{"formula": "orthorhombic Ga2S3 (gallium sulfide)", "sg": "Cmc2_1", "xc": "r2SCAN+rVV10", "hole effective mass in the lightest direction [m_0]": 0.60, "energy separation between the VBM and the opposite-spin valence band edge [eV]": 0.00, "energy separation to the next band at the valence band maximum [eV]": 0.15}
{"formula": "tetragonal GaS (gallium sulfide)", "sg": "P4_2/m", "xc": "r2SCAN+rVV10", "hole effective mass in the lightest direction [m_0]": 4.64, "energy separation between the VBM and the opposite-spin valence band edge [eV]": 0.00, "energy separation to the next band at the valence band maximum [eV]": 0.41}
{"formula": "2H-SiC", "sg": "P63mc", "xc": "r2SCAN", "hole effective mass in the lightest direction [m_0]": 1.12, "maximum eigenvalue of the hole effective-mass tensor [m_0]": 1.42, "energy separation between the VBM and the opposite-spin valence band edge [eV]": 0.00, "energy separation to the next band at the valence band maximum [eV]": 0.00, "measured": "SiC (4H, P63mc): hole mass = 1 m_e (density-of-states)"}
{"formula": "orthorhombic As2S3", "sg": "Pmn2_1", "xc": "r2SCAN+rVV10", "hole effective mass in the lightest direction [m_0]": 1.05, "maximum eigenvalue of the hole effective-mass tensor [m_0]": 2.83, "energy separation between the VBM and the opposite-spin valence band edge [eV]": 0.00, "energy separation to the next band at the valence band maximum [eV]": 0.53}
{"formula": "cubic Ca4Al6O13 (calcium aluminum oxide)", "sg": "I-43m", "xc": "r2SCAN+rVV10", "remark": "or more", "hole effective mass in the lightest direction [m_0]": 50.00, "maximum eigenvalue of the hole effective-mass tensor [m_0]": 50}
{"formula": "KLaS2", "sg": "R-3m", "xc": "r2SCAN+rVV10", "hole effective mass in the lightest direction [m_0]": 1.42, "maximum eigenvalue of the hole effective-mass tensor [m_0]": 4.06, "energy separation between the VBM and the opposite-spin valence band edge [eV]": 0.00, "energy separation to the next band at the valence band maximum [eV]": 0.00}
{"formula": "monoclinic Ba2SiTe2S2", "sg": "P2_1/m", "xc": "r2SCAN+rVV10", "hole effective mass in the lightest direction [m_0]": 0.34, "maximum eigenvalue of the hole effective-mass tensor [m_0]": 2.12, "energy separation between the VBM and the opposite-spin valence band edge [eV]": 0.00, "energy separation to the next band at the valence band maximum [eV]": 0.51}
{"formula": "SrCaS2", "sg": "R-3m", "xc": "r2SCAN+rVV10", "hole effective mass in the lightest direction [m_0]": 0.91, "maximum eigenvalue of the hole effective-mass tensor [m_0]": 0.92, "energy separation between the VBM and the opposite-spin valence band edge [eV]": 0.00, "energy separation to the next band at the valence band maximum [eV]": 0.02}